Calculated properties

| compound | theory | remark | reaction threshold energy from thermochemistry at 0 K [eV] |
|---|---|---|---|
| gas-phase dissociative electron attachment e⁻ + PMe2(NEtMe) → PMe2⁻ + NEtMe | r2SCAN-D4//ωB97X-D3(BJ) | not checked against measurements | 2.13 |